tetragonal MgCdZn<sub>2</sub>Te<sub>4</sub> in I-4, No. 82 | PET-MAD-S 1.6 (machine-learned potential) | speed of sound (shear waves, polycrystal) 1.836 km s⁻¹ | Debye temperature from elastic constants 194.2 K
Ta2Fe2MoNi in C2/m | EAM (force field) | speed of sound (shear waves, polycrystal) 2.538 km s⁻¹ | Debye temperature from elastic constants 351.1 K
Pd3AlGa2O6 in C2/m | MACE-MPA-0 (machine-learned potential) | speed of sound (shear waves, polycrystal) 2.350 km s⁻¹ | Debye temperature from elastic constants 346.5 K
cubic ordered Mg<sub>1.25</sub>Cd<sub>0.75</sub>C in P-43m, No. 215 | HISS | speed of sound (shear waves, polycrystal) 3.277 km s⁻¹ | Debye temperature from elastic constants 450.7 K